Simulation summary

Crystal & System & Theory & E$_{f}$(strained) − E$_{f}$(unstrained) for q = -1 at E$_{F}$ = E$_{VBM}$, hydrostatic ΔV/V$_{0}$ = -1.5% [meV] & E$_{f}$(strained) − E$_{f}$(unstrained) for q = -1 at E$_{F}$ = E$_{VBM}$, hydrostatic ΔV/V$_{0}$ = +1.5% [meV] & Change in defect formation energy at -2% biaxial strain in the (001) plane, most favorable orientation, charge state -1, Fermi level at the VBM [meV] & Change in defect formation energy at +2% biaxial strain in the (001) plane, most favorable orientation, charge state -1, Fermi level at the VBM [meV] & Change in defect formation energy at -1% strain under uniaxial stress along [110] for charge state -1, most favorable orientation, Fermi level at the VBM [meV] & Change in defect formation energy at +1% strain under uniaxial stress along [110] for charge state -1, most favorable orientation, Fermi level at the VBM [meV] \\
\hline
Si (silicon) & substitutional Fe impurity, minimum-energy configuration at every charge state & HSE06 hybrid DFT & 28 & -31 & -75 & -240 & -67 & -55 \\